{"formula": "Au at the Σ3 (111)[1-10] symmetric tilt grain boundary in bcc Mo", "case": "one solute atom per 0.69 nm²", "xc": "RPBE", "remark": "the same calculation in r2SCAN missed its lab check", "min E_seg vs. substitutional solute in bulk Mo (E_seg < 0: segregation favored) [eV]": -1.41}